Calculated properties

Within rev-vdW-DF2//r2SCAN+rVV10, an inhibitor layer of dichlorodimethylsilane (bound by SiMe2Cl2 + H* → SiC2H6Cl* + HCl) on amorphous Al2O3 with 7.2×10¹⁴ OH/cm² (supercell area of 1.11 nm²) (remark: r2SCAN+rVV10 missed its lab check on layers' densities and losses; one patch of a glass that a learned potential made; the slab has a lower form) is found to have a saturation coverage (until sites run out or further molecules gain over 1.0 eV less than the first) of 3.6 molecules per nm². The complex formed by a vacant gallium site and a hydrogen interstitial in wurtzite gallium nitride (M_tot = 1 μ_B at q = -1, M_tot = 0 μ_B at q = -2) was studied in HSE06 hybrid DFT (remark: from an extrapolated curve; such barriers missed their lab check, and real ones can be far lower), where its classical capture barrier from the configuration-coordinate curves (hole capture at charge -2) equals 1.03 eV. symmetric [1-100] tilt GB on the (33-64) plane in hcp Ru was studied in r2SCAN meta-GGA (remark: a lower structure may exist; may depend on the cell's size), where its radius of the largest interstitial hole, to the nearest nucleus equals 2.12 Å. Within ωB97X-D3(BJ), gaseous HfCl4(OH2)⁻ (doublet, anion of: aquatetrachlorohafnium) is found to have a largest Cl-Hf-O angle of 157 degrees. Within rev-vdW-DF2 on r2SCAN+rVV10 geometries, the reaction Hf-O + H2O → Hf-OH + H-O of one molecule with one Hf-O bond in a-Hf2Si2O5N2 (for one 1.96 Å Hf–O bond selected for low product energy, attacked Hf coordinated by 6 O, leaving O by 2 Hf, Hf–O–Hf angle 147°) (remark: the same calculation in r2SCAN+rVV10 missed its lab check on reaction energies; a learned potential made the glass; other bonds change too; the search is unsure in glasses with a metal; the attacked bond doesn't fully break) is found to have a reaction energy (from the free gas and the empty glass, negative if favourable) of -2.25 eV. Within r2SCAN+rVV10, one CO2 molecule in hydrogenated amorphous silicon carbide (SiC:H) with 42% H (modelled as Si40C44H60) (remark: not checked against measurements; the glass is a bond-switching model; for the intact gas, which may also react with the glass; in some cells the barrier is only a lower bound for its path) is found to have a barrier to permeation (highest point of the easiest path through the glass, relative to the free gas, median over 5 cells) of 1.73 eV, a barrier to permeation with zero-point energy (highest point of the easiest path through the glass, relative to the free gas, median over 5 cells) of 1.76 eV, a barrier to diffusion (highest point of the easiest path through the glass, relative to the lowest site, median over 5 cells) of 1.69 eV and a barrier to diffusion with zero-point energy (highest point of the easiest path through the glass, relative to the lowest site, median over 5 cells) of 1.69 eV. Within r2SCAN+rVV10, a lone copper adatom at an A step on Cu(111) whose edge has magnesium in every second site (remark: the adatom is metastable, as it's lower once it enters or rearranges the surface; the added element's arrangement is assumed) is found to have a distance to the nearest Cu atom (at the step's foot) of 2.33 Å, a Bader charge (at the step's foot) of -0.25 e and a magnitude of its Hirshfeld spin moment (at the step's foot) of 0.00 μB. gaseous YF2⁻ (singlet, anion of: yttrium difluoride) was studied in ωB97X-D3(BJ), where its harmonic wavenumber (mode 1 of 3 in ascending order) equals 113 cm-1, its harmonic wavenumber (mode 2 of 3 in ascending order) equals 524 cm-1 and its harmonic wavenumber (mode 3 of 3 in ascending order) equals 532 cm-1.